Simulation summary

[r²SCAN+D4] In2Al5Sb4As3 (R3m, no. 160): calculated band gap = 0.78 eV
[CHGNet 0.3.0 (machine-learned potential)] CrP (I4_1md, no. 109), on the lattice of VP: lowest optical phonon at the zone centre (negative if imaginary) = 87.32 cm⁻¹
[r²SCAN] NaMg2Cd2P3 (R-3m, no. 166) (remark: without LO-TO splitting): highest zone-center phonon = 378 cm-1
[LDA (VWN)] MgZr4Ag (P4/mmm, no. 123): density of states within about 0.2 eV of the Fermi level = 0.978 states/eV per atom
[HSE12s] Hf3MoRu2 (P4/mmm, no. 123): shear modulus (Hill average) = 81.31 GPa, Young's modulus (Hill average) = 214.6 GPa, elastic constant C11 = 312.9 GPa, elastic constant C12 = 177.6 GPa, elastic constant C13 = 114.2 GPa, elastic constant C33 = 349.6 GPa
[r²SCAN+D3(BJ)] LuHBr2 (P6_3/mmc, no. 194): formation energy = -1.82 eV/atom
[HSE06] kesterite-type Cu2ZnGeTe4, -0.5% biaxial strain in the (110) plane: calculated band gap = 0.68 eV
[PBEsol] WMoRh2 (P4/mmm, no. 123): lattice constant a = 2.721 Å, lattice constant c = 7.763 Å, density = 14.03 g/cm³, mean distance to the nearest neighbour = 2.721 Å
[PET-OMAD-S (machine-learned potential)] ZrCu2In (Fm-3m, no. 225), at 4 GPa: longitudinal speed of sound in a polycrystal = 4.830 km/s, transverse speed of sound in a polycrystal = 2.429 km/s, elastic Debye temperature = 325.5 K
[AM05] antiperovskite Sc3InN (Pm-3m) (remark: without LO-TO splitting): highest zone-center phonon = 485 cm-1
[r²SCAN] LiCuGa2Se4 (I-4, no. 82), +1.5% uniaxial strain along [110]: lattice constant c = 10.95 Å, density = 4.836 g/cm³, mean distance to the nearest neighbour = 2.433 Å, shortest distance from Ga to its first shell of neighbours = 2.418 Å, longest distance from Ga to its first shell of neighbours = 2.436 Å, mean transverse strain = -0.424 %
[optB88-vdW] Pd3TeS4Se (R3, no. 146): density of states within about 0.4 eV of the Fermi level = 0.396 states/eV per atom
[LDA] CrRh2 (C2/m, no. 12): density of states within about 0.4 eV of the Fermi level = 1.177 states/eV per atom, largest spin moment on one atom = 0.825 μB
[r²SCAN] Ag3Al (Imm2, no. 44): density of states within about 0.2 eV of the Fermi level = 0.259 states/eV per atom, mean Fermi velocity = 10.73 10⁵ m/s
[PBEsol] RhPt (R-3m): lattice constant a = 2.722 Å, lattice constant c = 26.73 Å, density = 17.31 g/cm³, mean distance to the nearest neighbour = 2.673 Å
[r²SCAN] Sr2LaBiO6 (R-3, no. 148), on the lattice of Ca2LaBiO6 (remark: without LO-TO splitting): highest zone-center phonon = 689 cm-1